compound, symmetry, method, bulk modulus K [GPa]
CuGePS, "R3m, #160", HSE, 84
TiMgLi₂Se₄, "P2/m, #10", GGA-PBEsol, 49
NiScSi, "P6̄2m, #189", GGA-PBEsol, 146
Al₂GaInB₂Sb₆, "Cm, #8", GGA-PBEsol, 59